Calculated properties

lone tantalum adatom on suspended monolayer 1H-MoTe₂ with one oxygen dopant replacing an Te atom of the upper face by RPBE on r2SCAN+rVV10 geometries (remark: not checked against measurements; the top is a crossing of two electronic states; the path crosses beside the opening) => barrier to pass through the sheet from its deepest site 4.29 eV
alpha-Al₂O₃ (space group R3̄c), nickel interstitial, total spin moment of 1 μB in the -1 charge state and 0 μB in the -2 charge state by DD-r2SCAN (remark: one charge is never the lowest (negative U); one vibration describes it poorly; such values missed their lab check) => Huang Rhys factor (charge -1, from the geometry of charge -2) 43, effective phonon energy (charge -1, along the -1/-2 configuration coordinate) 35 meV, Huang Rhys factor (charge -2, from the geometry of charge -1) 38, effective phonon energy (charge -2, along the -1/-2 configuration coordinate) 59 meV
pristine MgO(100) surface, ligand transfer O* + GeF4 → O-GeF3* + F*, which hands F to a top Mg atom (originally bonded to 5 O), simulation cell with a 1.41 nm² cross-section parallel to the surface by RPBE//r2SCAN+rVV10 (remark: not checked against measurements) => adsorption energy before reaction (negative if bound) -1.13 eV, reaction energy (from the separated reactants to the product) 0.49 eV
Ru (space group P6₃/mmc), ordered Y-for-Ru substitution (1 per 16 Ru sites), charge-neutral Ru₁₅Y cell with P6̄m2 symmetry, under [0001] uniaxial tensile stress, remaining stresses zero by DFT (r2SCAN) (remark: run without spin, though a magnetic state lies lower at the highest stress) => strain energy (at 15% tensile strain) 258.2 meV/atom, strain energy (at 17.5% tensile strain) 317.0 meV/atom, strain energy (at 20% tensile strain) 374.5 meV/atom
CHCHCCHCHCHC* dissociation to CHCCHCHCHC* and CH* on the mixed Ni/Si termination of NiSi(010) (b < a < c setting) by RPBE//rev-vdW-DF2 (remark: the surface itself rearranges; the barrier may be too low, as DFT didn't follow the whole path) => activation barrier from the adsorbed reactant 1.17 eV
decomposition of surface-bound CCHCHO to surface-bound CCHCO and hydrogen adatom on Pt(111) by harmonic transition-state theory on RPBE//rev-vdW-DF2 => log10 of the forward rate constant in s⁻¹ (200 °C) 9.4, log10 of the forward rate constant in s⁻¹ (300 °C) 10.2, log10 of the forward rate constant in s⁻¹ (400 °C) 10.7, log10 of the backward rate constant in s⁻¹ (300 °C, per site at unit coverages) 5.2
polar Pca2₁ ZrO₂ containing Nd on 6.25% of cation sites together with compensating O-site vacancies on 1.56% of O sites, uniform cation-plane-crossing switching path through Pbcm (oxygen crosses), (111) film, ε_biax = -2%, one quasirandom Zr₃₀Nd₂O₆₃ cell by DFT (LDA) (remark: the same calculation in r2SCAN+rVV10 missed its lab check; real films switch at far lower fields) => intrinsic coercive field from the path's steepest slope (forward) 14.6 MV/cm, intrinsic coercive field from the path's steepest slope (backward) 13.6 MV/cm
Zn₂SnO₄ (P₄₁₂₂) with 12.5% of the Sn sites occupied by Ce (1.5×10²¹ cm⁻³), neutral dopants in a periodic supercell, undoped r2SCAN lattice parameters, without SOC by TASK on r2SCAN geometries (remark: not checked against measurements) => shift on doping of the lowest level into which the conduction band edge splits 0.191 eV, spectral weight of the lowest level into which the conduction band edge splits 73 %, shift on doping of the second-lowest level into which the conduction band edge splits 0.371 eV, spectral weight of the second-lowest level into which the conduction band edge splits 16 %
a 5-atom Mn cluster on monolayer 1T-HfS2, unreacted with the surface by DFT (PBEsol) (remark: the same calculation in r2SCAN+rVV10 missed its lab check; the flat form isn't level) => energy of the heaped or upright form less the flat-lying form -0.11 eV
wurtzite GaN, complex formed by a scandium substitutional on gallium and a zinc substitutional on gallium, charge 0, spin 1/2, about Cs symmetry, nucleus: Zn with 4 N at 1.97 to 2.22 Å, part of the defect, 2.22 Å from the atom with the most spin by hybrid DFT (HSE06) (remark: the isotropic part lacks core polarization) => isotropic ⁶⁷Zn hyperfine coupling a -53.9 MHz, axial ⁶⁷Zn hyperfine coupling b (A∥ = a + 2b) 7.59 MHz
monoclinic ZrO₂, complex formed by a carbon substitutional on oxygen and a nitrogen substitutional on oxygen, net charge +3, at the O lattice position having 3 Zr atoms 2.05 to 2.16 Å away by DFT (r2SCAN) => Bader charge of O (one atom 3.8 Å from the defect's centre) -1.32 e, Bader charge of O (one atom 4.0 Å from the defect's centre) -1.33 e
Mg-substituted wurtzite BeO (8.33% cation-site substitution), stress-free, single Be₄₄Mg₄O₄₈ special quasirandom structure, collective polarization reversal through the hexagonal-BN-like intermediate by DFT (r2SCAN) => spontaneous polarization (half the charge switched along c) 117.2 μC/cm²
NiF₂(110), reaction Ni* + F* + H(Me2amd)(g) → Ni(Me2amd)* + HF(g) (Me2amd = N,N'-dimethylacetamidinate) at a top Ni atom (originally bonded to 5 F), simulation cell with a 1.20 nm² cross-section parallel to the surface by RPBE//r2SCAN+rVV10 (remark: not checked against measurements) => reaction energy of the ligand's uptake 0.09 eV
rhombohedral LaAlO₃, complex formed by a strontium substitutional on lanthanum and a vacant oxygen site, charge +1, atom: Al with 5 O at 1.77 to 1.87 Å, 2.1 Å from the defect by DFT (r2SCAN) => Bader charge of Al (ground state) 2.48 e, change in the Bader charge of Al (from the perfect crystal) -0.04 e
gaseous SbH2(SiH3), name: dihydrido(silyl)antimony by binary-encounter-Bethe (BEB) theory on G0W0 levels//ωB97X-D3(BJ) (remark: not checked against measurements) => total electron-impact ionization cross section at 70 eV 10.5 Å², total electron-impact ionization cross section at 100 eV 9.55 Å², total electron-impact ionization cross section at 200 eV 6.85 Å², total electron-impact ionization cross section at 500 eV 3.71 Å², total electron-impact ionization cross section at 1000 eV 2.18 Å²
ClF₃ adsorbed on the clean In₀.₅Ga₀.₅As(110) surface, coverage 0.69 per nm², reacted: split into Cl (on As and In), F (on Ga), F (on In) and F (on Ga and In), 3 Cl-F bonds opened by HSE06-D3//r2SCAN+rVV10 (remark: the same calculation in r2SCAN+rVV10 missed its lab check; the alloy is an ordered stand-in; other products may be lower) => reactive adsorption energy from the gas (negative if exothermic) -8.75 eV
planar-constrained layered-hexagonal AlN:As (As on 4.17% of anion sites), no external stress, supercell composition Al₄₈N₄₆As₂ by DFT (LDA) (remark: not checked against measurements) => energy relative to the wurtzite phase 249.9 meV per formula unit
the reaction W(CO)6(g) + 4 CH3CH2OH(g) → W(s) + 6 CH3CHO(g) + 2 CO2(g) by ωB97M(2) with measured sublimation enthalpies (remark: the same calculation in ωB97M-V missed its lab check) => reaction enthalpy at 298 K 1.54 eV
a Si vacancy near the interface of nitrided SiO2 on the polar faces of 4H-SiC, 3.8 Å into the 4H-SiC from interface 2, the C face, (000-1), of 4H-SiC against nitrided SiO2, at a site bonded to 4 C by HISS (remark: one site in one model; the same calculation in HSE06 missed its lab check) => effective correlation energy U (charge -2) 0.45 eV, effective correlation energy U (charge -3) 0.64 eV
Cl/Ge(100), coverage 9.4 Cl nm⁻², adsorbed on the clean p(2×2) buckled-dimer reconstruction, removal of one surface atom as GeCl4(g), simulation cell with a 1.28 nm² cross-section parallel to the surface by r2SCAN+rVV10 (remark: not checked against measurements; a rebuilt layer, which a real surface needn't reach; an upper bound) => removal energy (at the easiest site found, with any ligands taken from the surface) 1.49 eV
surface formed by adsorbing HF on bare rutile SnO₂(110) at an areal density of 7.0 nm⁻², reaction HF(g) → HF(surface, split or whole), simulation cell with a 1.29 nm² cross-section parallel to the surface by HSE06//r2SCAN+rVV10 (remark: not checked against measurements; sensitive to the slab's thickness) => mean reaction energy (from zero up to this coverage) -1.38 eV, mean reaction energy (from 4.7 per nm² up to this coverage) -0.57 eV
SiHI₂ on CoSi(100) with mixed Co/Si termination and an iPr-amd precoverage of 1.3 per nm², 1.56 nm² cell, iPr-amd: N,N'-diisopropylacetamidinate by optB88-vdW//rev-vdW-DF2 (remark: the same calculation in rev-vdW-DF2 missed its lab check on clean surfaces; a bond is so stretched that an adsorbate may be little more than its pieces) => formation energy (against HI(g), SiH4(g) and H2(g)) -3.72 eV
bare monoclinic HfO2(001), surface Hf atom (bonded to 4 O, and to 2 Cl of the adsorbate; 0.8 Å below the adsorbate-free surface's top heavy atom) beside intact adsorbed HfCl4, coverage 0.95 per nm² by r2SCAN ΔSCF on r2SCAN+rVV10 geometries (remark: its lab check passed, but had no case like this; the surface is metastable, as it has a lower form; partly dissociated, with a bond stretched by over 18%; a bond of the surface opens; less sure for a transition metal in a compound) => core-level Hf 4f7/2 binding-energy shift (relative to the substrate's own line) 0.29 eV, initial-state part of the Hf 4f7/2 shift (relative to the substrate's own line) 0.20 eV, final-state (screening) part of the Hf 4f7/2 shift (relative to the substrate's own line) 0.09 eV
HfSiO₄ (space group I4₁/amd), complex formed by a lanthanum substitutional on hafnium and a lanthanum substitutional on hafnium, charge -1, spin 1/2, about C2h symmetry, nucleus: O with 1 Si at 1.60 Å, 1 Hf at 2.09 Å and 1 La at 2.50 Å, 2.47 Å from the atom with the most spin, mean of 2 alike by DD-PBE0 on HSE06 geometries (remark: the sign means little, as η is near 1) => quadrupole coupling eQVzz/h of ¹⁷O 3.09 MHz
Hf₀.₅Zr₀.₅O₂:(Sc,W) in the polar Pca2₁ phase, on 12.5% and 6.25% of cation sites respectively, fully relaxed (zero stress), one Hf₁₃Zr₁₃Sc₄W₂O₆₄ SQS realization, single ferroelectric domain, Voigt axes 1 ∥ long lattice vector and 3 ∥ P counted from fluorite by hybrid DFT (HSE06) (remark: not checked against measurements) => piezoelectric constant d33 -2.4 pm/V, piezoelectric constant d31 -8.8 pm/V, piezoelectric constant d32 -1.9 pm/V, piezoelectric constant d15 -8.1 pm/V, piezoelectric constant d24 4.8 pm/V, piezoelectric constant d33,f of a clamped film (along c) -4.57 pm/V
hydroxylated anatase TiO₂(001) at a terminal OH coverage of 4.7 nm⁻², Ti atom (in Cl3Ti; bonded to 3 Cl, and to 2 O of the surface) of the adsorbed product of the step O-H* + TiCl4 → O-TiCl3* + HCl, adsorbate coverage of 0.78 per nm² by PBEsol ΔSCF on r2SCAN+rVV10 geometries (remark: its lab check passed, but had no case like this; the real surface's full reconstruction is left out; the product may have lower forms; less sure for a transition metal in a compound) => core-level Ti 2p3/2 binding-energy shift (relative to the substrate's own line) -0.39 eV
B-Nb₂O₅, nickel substitutional on niobium by DFT (r2SCAN) => unpaired electrons (charge +3) 2, unpaired electrons (charge +2) 1, unpaired electrons (charge +1) 0.0, unpaired electrons (charge 0) 1, unpaired electrons (charge -1) 0.0, unpaired electrons (charge -3) 2
bare Rh(111), W atom (in Cl2OW; bonded to O and 2 Cl, and to 2 Rh of the surface) of reacted WOCl4 (split into Cl2OW (on Rh) and 2 × Cl (on Rh)), coverage 1.01 per nm² by RPBE ΔSCF on r2SCAN+rVV10 geometries (remark: its lab check passed, but had no case like this; its calibration, in a metal, may not carry over; other products may be lower; less sure for a transition metal in a compound) => core-level W 4f7/2 binding energy (from the Fermi level, calibrated to one measured line) 32.74 eV
hydroxylated w-ZnO(0001) with a bridging OH coverage of 5.6 nm⁻², O atom (in C2H5OZn; bonded to C and Zn) of the adsorbed product of the step O-ZnEt* + N2O → O-Zn(OEt)* + N2 (earlier: ZnEt2 binds at O-H and loses Et as C2H6), adsorbate coverage of 0.92 per nm² by PBEsol ΔSCF on r2SCAN+rVV10 geometries (remark: its lab check passed, but had no case like this; the slab has an unscreened polarization field; the slab's own field lowers the top's lines by roughly 0.2 eV against the substrate's; the product may have lower forms) => core-level O 1s binding energy (from the vacuum level of the adsorbate-free surface, calibrated to one measured line) 533.86 eV, core-level O 1s binding-energy shift (relative to the substrate's own line) 0.33 eV
H-covered InN(000-1), reaction AlCH3(g) + H* → AlH(CH3)* (insertion in a surface bond) at a surface N atom, H on three top atoms in four, 1.30 nm² cell by r2SCAN+rVV10 (remark: not checked against measurements) => adsorption energy before reaction (negative if bound) -2.81 eV, reaction energy (from the separated reactants to the product) -2.95 eV
OH-terminated α-cristobalite SiO₂(101) bearing 4.9 single Si–OH groups per square nanometer, Ni atom (in H3N2Ni; bonded to 2 N, and to 2 O of the surface) of the adsorbed product of the step O-Ni(acac)* + N2H4 → O-Ni(NHNH2)* + Hacac (earlier: Ni(acac)2 binds at O-H and loses acac as Hacac), adsorbate coverage of 0.61 per nm² by HSE06 ΔSCF on r2SCAN+rVV10 geometries (remark: its lab check passed, but had no case like this; its calibration, in a metal, may not carry over; the product may have lower forms; less sure, as electrons probably drifted into a level that the hole pulls down; functionals disagree widely; less sure for a transition metal in a compound) => core-level Ni 2p3/2 binding energy (from the vacuum level of the adsorbate-free surface, calibrated to one measured line) 861.17 eV
SrF₂(111), reaction SrBr* + F* + SiBr4(g) → SrBr2* + SiFBr3(g) at a top Sr atom (originally bonded to 7 F), simulation cell with a 1.29 nm² cross-section parallel to the surface by rev-vdW-DF2//r2SCAN+rVV10 (remark: not checked against measurements; a state may be metastable) => reaction energy of the ligand's uptake -0.54 eV